First-principles data

crystal & space group & case & theory & remark & result \\
\hline
hcp Fe & - & under biaxial strain of -0.75% in the (11-20) plane & PET-OMat-S (machine-learned potential) & - & lowest Γ-point phonon frequency excluding acoustic modes (imaginary reported as negative) 265.9 cm-1 \\
Ag₃AuHf₂ & P4mm, #99 & - & PBEsol & doubtful: the cell is unstable against strain in DFT & c11 150.9 GPa; c12 165.0 GPa; c13 111.5 GPa; c33 238.2 GPa; c44 67.60 GPa \\
AlInB₂SbP₃ & Pmm2, #25 & - & BLYP & doubtful: it includes the strain energy of another functional's geometry & formation energy 0.01 eV/atom \\
AlBaSr₂ & P4mm, #99 & - & vdW-DF & - & computed E_gap 0.00 eV \\
MgHgZn3Se5 & R3m & on the lattice of MgHgZn3S5 & r²SCAN+D3(BJ) & - & computed E_gap 1.19 eV \\
K2CrO2 & P-3m1 & - & HSE06 & - & volume 18.9 Å^3/atom \\
AlAgSiTe₄ & I-4, #82 & - & PBEsol & - & bulk modulus B 34 GPa \\
AlV₄TiC₂ & P-6m2, #187 & - & TM & - & formation energy -0.46 eV/atom \\
IF₃ & Cmc2₁, #36 & pressurized to 1 GPa & r²SCAN+D3(BJ) & - & lowest Γ-point phonon frequency excluding acoustic modes (imaginary reported as negative) 48.60 cm-1 \\
Ge₅C & P3m1, #156 & - & MS-PBEl & - & volume 19.3 Å^3/atom \\
SnZn₂Se₂S₂ & C2, #5 & - & r2SCAN & - & volume 24.2 Å^3/atom \\
AlCu & P6/mmm & +2.4% uniaxial strain along [1-100] & r2SCAN & - & DOS within ~0.2 eV of E_F 0.284 states/eV per atom; uniaxial stress (tension positive) 3.253 GPa \\
Ga₅PAs₃Sb & Imm2, #44 & - & PBEsol & - & bulk modulus B 68 GPa \\
Cd₄MgSeTe₄ & Imm2, #44 & - & LDA & doubtful: it includes the strain energy of another functional's geometry & formation energy -0.47 eV/atom \\
PbSn₂Cu₃ & R32, #155 & - & HSE06 & - & DOS within ~0.4 eV of E_F 0.307 states/eV per atom \\
Sr₂STe & R-3m, #166 & - & HSE06 & - & computed minimum vertical band gap 3.036 eV \\